r2SCAN predicts that La₄Au₉Al₁₃ (P6̄m2, #187) has an ε′(633 nm) of -1.5 and an imaginary part of the dielectric function at 633 nm of 16.

r2SCAN gives LaNbGa (P4/nmm, #129) an ε′(633 nm) of 4.5 and an imaginary part of the dielectric function at 633 nm of 20.